Calculated properties

| Compound | System | Method | Remark | Result |
|---|---|---|---|---|
| amorphous-phase InGaZnO₄ | O atom (bonded to 2 Ga and 1 Zn; 3.69 Å from the defect) at interstitial H (charge -1; as a hydroxyl; nearest metals Ga at 2.6 Å, Zn at 2.6 Å, Zn at 2.7 Å, In at 3.0 Å and Ga at 3.2 Å) | r²SCAN | not checked against measurements; a learned potential made the glass; it may ionize in a larger cell; metals trap two of the electrons, and in HSE06 such forms are almost never as stable as charge +1; includes a lasting rearrangement of the glass; without the cell's charged background, about 0.2 eV higher per unit of positive charge; with the core hole its sign may differ | initial-state O 1s binding-energy shift (relative to its element's mean in the defect-free film) 0.20 eV; initial-state O 1s binding-energy shift (relative to the same atom without the defect) 0.12 eV |
| amorphous mixed oxide of indium, gallium and zinc in the atomic proportions 4:2:3 | O atom (bonded to 3 In; to 3 In and 1 Zn without the defect; 2.50 Å from the defect) at an O vacancy holding two H (charge +2; as one H on metal and a hydroxyl; the missing O was bonded to 1 In, 1 Ga and 2 Zn; nearest metals Ga at 1.8 Å, Zn at 2.1 Å, In at 2.5 Å, Zn at 2.9 Å and Zn at 3.5 Å) | r²SCAN | not checked against measurements; a learned potential made the glass; without the cell's charged background, about 0.2 eV higher per unit of positive charge; with the core hole its sign may differ | initial-state O 1s binding-energy shift (relative to its element's mean in the defect-free film) 0.13 eV; initial-state O 1s binding-energy shift (relative to the same atom without the defect) 0.10 eV |
| amorphous mixed oxide of indium, gallium and zinc in the atomic proportions 10:1:1 | O atom (bonded to 2 In and 1 Ga; 3.75 Å from the defect) at interstitial H (charge -1; as a hydroxyl; nearest metals In at 2.4 Å, In at 2.5 Å, In at 2.5 Å, In at 2.6 Å and In at 3.1 Å) | r²SCAN | not checked against measurements; a learned potential made the glass; it may ionize in a larger cell; metals trap two of the electrons, and in HSE06 such forms are almost never as stable as charge +1; includes a lasting rearrangement of the glass; without the cell's charged background, about 0.2 eV higher per unit of positive charge; with the core hole its sign may differ | initial-state O 1s binding-energy shift (relative to its element's mean in the defect-free film) 0.40 eV; initial-state O 1s binding-energy shift (relative to the same atom without the defect) 0.24 eV |
| amorphous mixed oxide of indium, gallium and zinc in the atomic proportions 2:1:2 | O atom (bonded to 1 In, 1 Ga and 1 Zn; 3.48 Å from the defect) at interstitial H (charge -1; as H on metal; nearest metals Zn at 1.6 Å, Ga at 1.8 Å, In at 3.0 Å, Zn at 3.5 Å and In at 3.5 Å) | r²SCAN | not checked against measurements; a learned potential made the glass; usually not the lowest form at this charge; includes a lasting rearrangement of the glass; without the cell's charged background, about 0.2 eV higher per unit of positive charge; with the core hole its sign may differ | initial-state O 1s binding-energy shift (relative to its element's mean in the defect-free film) -0.21 eV; initial-state O 1s binding-energy shift (relative to the same atom without the defect) -0.23 eV |
| amorphous mixed oxide of indium, gallium and zinc in the atomic proportions 1:3:2 | O atom (bonded to 3 Ga; to 3 Ga and 1 Zn without the defect; 3.66 Å from the defect) at an O vacancy (charge +2; the missing O was bonded to 3 Ga; nearest metals Ga at 1.7 Å, Ga at 1.9 Å, Zn at 3.1 Å, Zn at 3.3 Å and Ga at 3.4 Å) | r²SCAN | not checked against measurements; a learned potential made the glass; includes a lasting rearrangement of the glass; without the cell's charged background, about 0.2 eV higher per unit of positive charge; with the core hole its sign may differ | initial-state O 1s binding-energy shift (relative to its element's mean in the defect-free film) 1.08 eV; initial-state O 1s binding-energy shift (relative to the same atom without the defect) 0.24 eV |
| amorphous In-Zn oxide (In:Zn = 1:1) | O atom (bonded to 2 In and 2 Zn; 2.93 Å from the defect) at interstitial H (charge -1; as H on metal; nearest metals Zn at 1.7 Å, Zn at 1.8 Å, In at 2.8 Å, Zn at 2.9 Å and Zn at 3.1 Å) | r²SCAN | not checked against measurements; a learned potential made the glass; usually not the lowest form at this charge; without the cell's charged background, about 0.2 eV higher per unit of positive charge; with the core hole its sign may differ | initial-state O 1s binding-energy shift (relative to its element's mean in the defect-free film) -0.02 eV; initial-state O 1s binding-energy shift (relative to the same atom without the defect) -0.12 eV |
| amorphous In-Ga-Zn oxide (In:Ga:Zn = 1:1:2) | O atom (bonded to 2 Ga and 1 Zn; to 1 In, 2 Ga and 1 Zn without the defect; 3.93 Å from the defect) at interstitial H (charge +1; as a hydroxyl; nearest metals Ga at 2.3 Å, Zn at 2.4 Å, Ga at 2.7 Å, Zn at 2.9 Å and Ga at 3.6 Å) | r²SCAN | not checked against measurements; a learned potential made the glass; without the cell's charged background, about 0.2 eV higher per unit of positive charge; with the core hole its sign may differ | initial-state O 1s binding-energy shift (relative to its element's mean in the defect-free film) -0.06 eV; initial-state O 1s binding-energy shift (relative to the same atom without the defect) -0.20 eV |
| amorphous mixed oxide of indium, gallium and zinc in the atomic proportions 1:1:4 | O atom (bonded to 1 In and 3 Zn; 3.32 Å from the defect) at interstitial H (charge -1; as a hydroxyl; nearest metals Zn at 2.2 Å, Zn at 2.7 Å, In at 2.7 Å, Zn at 2.7 Å and Zn at 2.8 Å) | r²SCAN | not checked against measurements; a learned potential made the glass; it may ionize in a larger cell; metals trap two of the electrons, and in HSE06 such forms are almost never as stable as charge +1; without the cell's charged background, about 0.2 eV higher per unit of positive charge; with the core hole its sign may differ | initial-state O 1s binding-energy shift (relative to its element's mean in the defect-free film) -0.06 eV; initial-state O 1s binding-energy shift (relative to the same atom without the defect) 0.10 eV |
| amorphous In-Ga-Zn oxide (In:Ga:Zn = 5:1:6) | O atom (bonded to 2 In and 1 Ga; to 3 In and 1 Ga without the defect; 3.43 Å from the defect) at interstitial H (charge -1; as H on metal; nearest metals In at 1.9 Å, Zn at 1.9 Å, Zn at 2.4 Å, In at 2.5 Å and Ga at 3.2 Å) | r²SCAN | not checked against measurements; a learned potential made the glass; usually not the lowest form at this charge; without the cell's charged background, about 0.2 eV higher per unit of positive charge; with the core hole its sign may differ | initial-state O 1s binding-energy shift (relative to its element's mean in the defect-free film) -0.10 eV; initial-state O 1s binding-energy shift (relative to the same atom without the defect) -0.04 eV |
| amorphous mixed oxide of indium, gallium and zinc in the atomic proportions 2:1:1 | O atom (bonded to 2 In and 1 Ga; 1.78 Å from the defect) at interstitial H (charge +1; as a hydroxyl; nearest metals In at 2.4 Å, In at 2.5 Å, Ga at 2.6 Å, In at 2.8 Å and In at 3.0 Å) | r²SCAN | not checked against measurements; a learned potential made the glass; without the cell's charged background, about 0.2 eV higher per unit of positive charge; with the core hole its sign may differ | initial-state O 1s binding-energy shift (relative to its element's mean in the defect-free film) 0.34 eV; initial-state O 1s binding-energy shift (relative to the same atom without the defect) 0.34 eV |
| amorphous indium zinc oxide with an atomic In:Zn ratio of 1:3 | O atom (bonded to 2 In and 2 Zn; 2.88 Å from the defect) at an O vacancy holding one H (charge +1; as H on metal; the missing O was bonded to 2 In and 2 Zn; nearest metals In at 2.1 Å, Zn at 2.2 Å, In at 2.5 Å, Zn at 2.7 Å and Zn at 2.7 Å) | r²SCAN | not checked against measurements; a learned potential made the glass; without the cell's charged background, about 0.2 eV higher per unit of positive charge; with the core hole its sign may differ | initial-state O 1s binding-energy shift (relative to its element's mean in the defect-free film) 0.23 eV; initial-state O 1s binding-energy shift (relative to the same atom without the defect) 0.18 eV |
| amorphous indium gallium oxide with an atomic In:Ga ratio of 2:1 | O atom (bonded to 2 In and 1 Ga; to 3 In and 1 Ga without the defect; 2.87 Å from the defect) at an O vacancy (charge +2; the missing O was bonded to 1 In and 2 Ga; nearest metals Ga at 2.1 Å, In at 2.4 Å, Ga at 2.6 Å, In at 3.3 Å and In at 3.3 Å) | r²SCAN | not checked against measurements; a learned potential made the glass; without the cell's charged background, about 0.2 eV higher per unit of positive charge; with the core hole its sign may differ | initial-state O 1s binding-energy shift (relative to its element's mean in the defect-free film) 0.31 eV; initial-state O 1s binding-energy shift (relative to the same atom without the defect) 0.12 eV |
| amorphous In-Zn oxide (In:Zn = 1:5) | O atom (bonded to 4 Zn; 3.93 Å from the defect) at interstitial H (charge +1; as a hydroxyl; nearest metals Zn at 2.5 Å, Zn at 2.5 Å, Zn at 2.6 Å, Zn at 2.7 Å and Zn at 2.8 Å) | r²SCAN | not checked against measurements; a learned potential made the glass; includes a lasting rearrangement of the glass; without the cell's charged background, about 0.2 eV higher per unit of positive charge; with the core hole its sign may differ | initial-state O 1s binding-energy shift (relative to its element's mean in the defect-free film) -0.53 eV; initial-state O 1s binding-energy shift (relative to the same atom without the defect) 0.01 eV |
| amorphous-phase In₂O₃ | O atom (bonded to 4 In; 2.87 Å from the defect) at interstitial H (charge -1; as H on metal; nearest metals In at 1.8 Å, In at 2.0 Å, In at 2.8 Å, In at 3.2 Å and In at 3.3 Å) | r²SCAN | not checked against measurements; a learned potential made the glass; usually not the lowest form at this charge; without the cell's charged background, about 0.2 eV higher per unit of positive charge; with the core hole its sign may differ | initial-state O 1s binding-energy shift (relative to its element's mean in the defect-free film) 0.63 eV; initial-state O 1s binding-energy shift (relative to the same atom without the defect) -0.17 eV |
| amorphous-phase Ga₂O₃ | O atom (bonded to 3 Ga; 2.54 Å from the defect) at interstitial H (charge +1; as a hydroxyl; nearest metals Ga at 2.4 Å, Ga at 2.5 Å, Ga at 2.6 Å, Ga at 2.6 Å and Ga at 2.7 Å) | r²SCAN | not checked against measurements; a learned potential made the glass; without the cell's charged background, about 0.2 eV higher per unit of positive charge; with the core hole its sign may differ | initial-state O 1s binding-energy shift (relative to its element's mean in the defect-free film) 0.00 eV; initial-state O 1s binding-energy shift (relative to the same atom without the defect) 0.07 eV |
| amorphous indium gallium oxide with an atomic In:Ga ratio of 3:1 | O atom (neighbours In at 2.12 Å (which has 5 O), In at 2.16 Å (5 O), In at 2.27 Å (5 O), In at 2.34 Å (4 O); 3.14 Å from the defect) at an O vacancy holding one H (charge -1; as H on metal; the missing O was bonded to 4 In; nearest metals Ga at 1.6 Å, In at 2.2 Å, In at 2.3 Å, In at 2.6 Å and In at 3.7 Å) | r²SCAN | not checked against measurements; a learned potential made the glass; it may ionize in a larger cell; metals trap two of the electrons, and in HSE06 such forms are almost never as stable as charge +1; without the cell's charged background, about 0.2 eV higher per unit of positive charge; with the core hole its sign may differ | initial-state O 1s binding-energy shift (relative to its element's mean in the defect-free film) 0.30 eV; initial-state O 1s binding-energy shift (relative to the same atom without the defect) 0.45 eV |
| amorphous In-Ga-Zn oxide (In:Ga:Zn = 5:1:3) | O atom (neighbours Zn at 1.88 Å (which has 4 O), Ga at 1.90 Å (4 O), Zn at 1.96 Å (4 O), Zn at 2.04 Å (4 O)), defect-free, quenched sample 2 | r²SCAN | not checked against measurements; a learned potential made the glass | initial-state O 1s binding-energy shift (relative to its element's mean in the defect-free film) 0.57 eV |
| amorphous mixed oxide of indium, gallium and zinc in the atomic proportions 1:3:6 | O atom (bonded to 1 In, 1 Ga and 1 Zn; 3.97 Å from the defect) at interstitial H (charge -1; as a hydroxyl; nearest metals Zn at 2.5 Å, Zn at 2.6 Å, In at 2.7 Å, Ga at 3.0 Å and Zn at 3.0 Å) | r²SCAN | not checked against measurements; a learned potential made the glass; it may ionize in a larger cell; metals trap two of the electrons, and in HSE06 such forms are almost never as stable as charge +1; includes a lasting rearrangement of the glass; without the cell's charged background, about 0.2 eV higher per unit of positive charge; with the core hole its sign may differ | initial-state O 1s binding-energy shift (relative to its element's mean in the defect-free film) 0.36 eV; initial-state O 1s binding-energy shift (relative to the same atom without the defect) 0.14 eV |
| amorphous mixed oxide of indium, gallium and zinc in the atomic proportions 4:1:1 | O atom (neighbours Zn at 1.99 Å (which has 3 O), In at 2.15 Å (6 O), In at 2.17 Å (6 O); 2.88 Å from the defect) at interstitial H (charge -1; as H on metal; nearest metals Zn at 1.6 Å, In at 1.8 Å, In at 3.0 Å, Ga at 3.2 Å and In at 3.2 Å) | r²SCAN | not checked against measurements; a learned potential made the glass; usually not the lowest form at this charge; without the cell's charged background, about 0.2 eV higher per unit of positive charge; with the core hole its sign may differ | initial-state O 1s binding-energy shift (relative to its element's mean in the defect-free film) -0.39 eV; initial-state O 1s binding-energy shift (relative to the same atom without the defect) -0.82 eV |
| amorphous In-Ga-Zn oxide (In:Ga:Zn = 2:2:1) | O atom (bonded to 3 In and 1 Ga; 2.75 Å from the defect) at interstitial H (charge -1; as H on metal; nearest metals In at 1.9 Å, In at 2.0 Å, Ga at 2.6 Å, Ga at 3.1 Å and In at 3.1 Å) | r²SCAN | not checked against measurements; a learned potential made the glass; usually not the lowest form at this charge; without the cell's charged background, about 0.2 eV higher per unit of positive charge; with the core hole its sign may differ | initial-state O 1s binding-energy shift (relative to its element's mean in the defect-free film) 0.26 eV; initial-state O 1s binding-energy shift (relative to the same atom without the defect) 0.00 eV |
| amorphous mixed oxide of indium, gallium and zinc in the atomic proportions 1:2:1 | O atom (bonded to 2 In, 1 Ga and 1 Zn; 3.27 Å from the defect) at interstitial H (charge -1; as a hydroxyl; nearest metals Zn at 2.4 Å, Ga at 2.5 Å, Zn at 2.6 Å, Ga at 2.7 Å and Zn at 2.7 Å) | r²SCAN | not checked against measurements; a learned potential made the glass; it may ionize in a larger cell; metals trap two of the electrons, and in HSE06 such forms are almost never as stable as charge +1; without the cell's charged background, about 0.2 eV higher per unit of positive charge; with the core hole its sign may differ | initial-state O 1s binding-energy shift (relative to its element's mean in the defect-free film) 0.32 eV; initial-state O 1s binding-energy shift (relative to the same atom without the defect) 0.01 eV |